Calculated properties

Within r²SCAN + Kubo-Greenwood on PBEsol geometries, random substitution of nickel by silver in NiSi (nickel monosilicide) (space group #62) (12.0 per 100 lattice sites, or 24% of the Ni sites, atoms at rest, averaged over directions) is found to have a residual resistivity of 21.8 μΩ cm and a residual resistivity per defect concentration of 1.8 μΩ cm per % of sites.